Calculated properties

We ran transition-state theory on optB88-vdW//r2SCAN+rVV10 on the reaction O-H* + Ru(C6H6)(chd) → O-Ru(chd)(C6H6·H)* (Ru(C6H6)(chd) = (benzene)(1,3-cyclohexadiene)ruthenium) on amorphous SiO2 surface with an OH density of 4.1 nm⁻² (1.45 nm² surface unit cell, gas-phase pressure of 10 Pa) (remark: r2SCAN+rVV10 missed its lab check on sticking probabilities; a lower path may exist; one patch of a glass that a learned potential made; the product can fall back, so it assumes a further step that takes 1 s; the slab has a lower form; with estimated vibrations) and found that its log10 of the net rate per site in s⁻¹ at 150 °C, ignoring competing reactions is -11.7, its log10 of the net rate per site in s⁻¹ at 250 °C, ignoring competing reactions is -12.1, its log10 of the net rate per site in s⁻¹ at 350 °C, ignoring competing reactions is -12.6 and its log10 of the net rate per site in s⁻¹ at 450 °C, ignoring competing reactions is -12.9.